LiPaS3 [C2/m, no. 12] / r²SCAN+rVV10 / hole mass (along b) 1.3 m_e / hole mass (at 11° from the normal to the bc plane) 1.6 m_e / hole mass (at 11° from c) 2.6 m_e
Fr2HgPo2 [C2/m, no. 12] / r²SCAN+rVV10 / hole mass (at 25° from [101]) 0.50 m_e / hole mass (along b) 0.54 m_e / hole mass (at 26° from c) 1.6 m_e
Rb2ZrS4 [Pbca, no. 61] / r²SCAN+rVV10 / hole mass (along a) 0.54 m_e / hole mass (along b) 33 m_e / hole mass (along c) 40 m_e
NaTl(BF4)2 [P-3, no. 147] / r²SCAN / hole mass (in the ab plane) 5.0 m_e
K2Ce2NpS6 [C2/m] / r²SCAN+rVV10 / hole mass (along b) 18 m_e / hole mass (along a) 18 m_e
PbFeO4 [P2/c, no. 13] / r²SCAN+U / hole mass (at 13° from [10−1]) 2.5 m_e / hole mass (at 19° from [101]) 5.7 m_e / hole mass (along b) 9.0 m_e
Cu2ZrSe3 [P21/m, no. 11] / r²SCAN+rVV10 / hole mass (along b) 0.32 m_e / hole mass (at 4° from c) 14 m_e / hole mass (at 4° from the normal to the bc plane) 17 m_e
Rb6AuH2Cl3 [C2/m, no. 12] / r²SCAN+rVV10 / hole mass (along b) 5.0 m_e / hole mass (at 22° from [101]) 25 m_e
CaCr2O(PO4)2 [Pnma, no. 62] / r²SCAN+U / hole mass (along b) 3.7 m_e
Na8PbO6 [R-3, no. 148] / r²SCAN / hole mass (in the ab plane) 10 m_e / hole mass (along c) 14 m_e
Na3AcS3 [R-3, no. 148] / r²SCAN+rVV10 / hole mass (in the ab plane) 6.7 m_e / hole mass (along c) 1.8 m_e
ThTe3 [Cmcm] / r²SCAN+rVV10 / hole mass (along c) 0.93 m_e / hole mass (along a) 1.4 m_e / hole mass (along b) 2.0 m_e
Li2MgHfO4 [I-4m2] / r²SCAN / hole mass (in the ab plane) 1.1 m_e
NaLi2PS4 [I-42m] / r²SCAN / hole mass (in the ab plane) 3.1 m_e / hole mass (along c) 1.7 m_e
C7H6N4O4 [P-1] / r²SCAN+rVV10 / hole mass (at 7° from a) 1.9 m_e / hole mass (at 13° from c) 6.5 m_e / hole mass (at 14° from the normal to the ac plane) 20 m_e
Sr2Zn2O2TeSe [P3m1, no. 156] / r²SCAN / hole mass (in the ab plane) 0.44 m_e
antimony sulfide [R-3m, no. 166] / r²SCAN+rVV10 / hole mass (in the ab plane) 0.59 m_e / hole mass (along c) 0.55 m_e
LaBi3O4I4 [Amm2] / r²SCAN+rVV10 / hole mass (along b) 0.48 m_e / hole mass (along a) 0.77 m_e
Rb2Ag2ZrSe4 [C222, no. 21] / r²SCAN+rVV10 / hole mass (along b) 0.95 m_e / hole mass (along c) 1.0 m_e / hole mass (along a) 1.0 m_e
K2PmTbO4 [P2/m, no. 10] / r²SCAN / hole mass (at 3° from a) 1.7 m_e / hole mass (along b) 1.9 m_e / hole mass (at 3° from the normal to the ab plane) 7.0 m_e
CaMn(CO3)2 [R-3] / r²SCAN+U / hole mass (in the ab plane) 11 m_e
Fr2Ga2As2O7 [Imm2, no. 44] / r²SCAN / hole mass (along b) 1.6 m_e / hole mass (along a) 18 m_e
SrPbTe2 [P4/mmm, no. 123] / r²SCAN+rVV10 / hole mass (in the ab plane) 0.21 m_e / hole mass (along c) 0.38 m_e
NaLi2NpI6 [R3, no. 146] / r²SCAN+rVV10 / hole mass (in the ab plane) 18 m_e / hole mass (along c) 3.7 m_e